According to vdW-DF-cx, trigonal LiCaZnF6 (P312) has a volume of 12 Å³ per atom.

According to DFT-HSE06, tetragonal Mg4AuAl (I422) has a volume of 20 Å³ per atom.